Calculated properties

compound  space group  functional  result
intermetallic Sc6MgAg5  #71  r2SCAN  distance between the nearest scandium and silver atoms 2.89 angstrom; distance between the nearest scandium and magnesium atoms 3.02 angstrom
intermetallic La3Ni8Ga  #160  r2SCAN  NN Ni–Ni separation 2.46 angstrom; distance between the nearest nickel and gallium atoms 2.64 angstrom; distance between the nearest lanthanum and nickel atoms 2.82 angstrom
Pa2SBr2  R-3m  r2SCAN+rVV10  distance between the nearest protactinium and sulfur atoms 2.70 angstrom; distance between the nearest protactinium and bromine atoms 2.99 angstrom
Ge2N3H  #36  r2SCAN  distance between the nearest nitrogen and hydrogen atoms 1.02 angstrom; distance between the nearest germanium and nitrogen atoms 1.83 angstrom
lithium vanadium nitride (LiVN2)  #33  r2SCAN  distance between the nearest vanadium and nitrogen atoms 1.79 angstrom; distance between the nearest lithium and nitrogen atoms 2.08 angstrom
potassium dysprosium uranium selenide (K2Dy2USe6)  #12  r2SCAN+rVV10  distance between the nearest uranium and selenium atoms 2.84 angstrom; distance between the nearest dysprosium and selenium atoms 2.86 angstrom; distance between the nearest potassium and selenium atoms 3.29 angstrom
Nb2Te2S  #11  r2SCAN  distance between the nearest niobium and sulfur atoms 2.42 angstrom; distance between the nearest niobium and tellurium atoms 2.76 angstrom
nickel vanadium bromide (NiVBr6)  #162  r2SCAN+U+rVV10  distance between the nearest vanadium and bromine atoms 2.48 angstrom; distance between the nearest nickel and bromine atoms 2.53 angstrom